{"formula": "interstitial H in amorphous In-Al-Zn oxide (In:Al:Zn = 3:1:2)", "case": "154-atom sample no. 1, Fermi level at the conduction band minimum, against ½H2", "xc": "r2SCAN", "remark": "a learned potential made the glass; not checked against measurements", "defect formation energy at the lowest-energy site, q = +1 [eV]": -1.16, "minimum E_form over sites (q = -1, non-hydride structures omitted at q = -1) [eV]": 0.95}